| crystal | method | remark | standard deviation over samples of the activation energy of the defect's diffusivity (charge +1, 100 to 400 °C) [eV] |
|---|---|---|---|
| interstitial hydrogen in amorphous indium–gallium–tin–zinc oxide, In:Ga:Sn:Zn = 2:1:1:2 | HSE06 + transition-state theory with r2SCAN prefactors | a learned potential made the glass; the activation energy is too high, to judge by measurements on In-Ga-Zn oxides | 0.22 |